{"formula": "trigonal cobalt gallium selenide (Co₂Ga₂Se₅)", "sg": "#164", "case": "at 4.5 GPa", "xc": "rVV10", "net magnetization [Bohr magnetons per atom]": 0.22}
{"formula": "monoclinic titanium niobium telluride (Ti₂NbTe₄)", "sg": "#12", "xc": "r2SCAN meta-GGA", "remark": "doubtful: the cells may be in different spin or electronic states, so their differences needn't come from the stated change", "net magnetization [Bohr magnetons per atom]": 0.08}
{"formula": "PdFeOTe", "sg": "Pmmn", "case": "spins parallel", "xc": "PBEsol+SOC", "net magnetization [Bohr magnetons per atom]": 0.77}
{"formula": "cubic intermetallic ZrCo₅", "sg": "#216", "xc": "DFT (PBEsol)", "net magnetization [Bohr magnetons per atom]": 1.08}